First-principles data

When boron-doped Al0.67Sc0.33N, hexagonal BN-like polymorph with planarity enforced, 8.33% cation-site doping (zero external stress, random alloy modelled by one Al28Sc16B4N48 SQS) is calculated with r2SCAN+rVV10, the effective coordination number (ECN) of N is 3.5 and the mean interatomic distance from N to its bonded neighbors is 1.889 Å.